Simulation summary

At the GGA-PBEsol level, Al₅Rh₃Ru₂ (space group No. 123) (remark: without LO-TO splitting) shows a highest phonon wavenumber at q = 0 (without LO–TO splitting) of 397 cm-1. According to GGA-PBEsol, SnGaAgSc (space group No. 47) has a frequency of the lowest Γ-point optical mode (negative values denote imaginary frequencies) of 69.13 cm-1, a λ of 0.371 and an electron mean free path λ (300 K) of 9.935 nm. According to LDA, Fr2RhF5 (space group P4/mmm) (-3% biaxial strain in the (001) plane) has a DOS within ~0.2 eV of E_F of 0.828 states/eV per atom, a degree of spin polarisation around E_F of -36.57 % and a largest local magnetic moment (spin contribution) of 0.223 Bohr magnetons. At the LAK level, SnAgF₆ (space group No. 2) shows a DOS within ~0.2 eV of E_F of 0.613 states/eV per atom.